Calculated properties

MgYPdAg in F-43m / DFT-PBEsol / elastic stiffness coefficient c44: 20.57 GPa / Drude plasma energy ħω_p averaged over directions: 6.014 eV / bulk resistivity × MFP, directional mean: 9.294 10⁻¹⁶ Ω m² / Poisson's ratio (Voigt–Reuss–Hill average): 0.390 / longitudinal wave velocity of the polycrystalline aggregate: 4.029 km/s / transverse sound velocity v_t of the polycrystalline aggregate: 1.714 km/s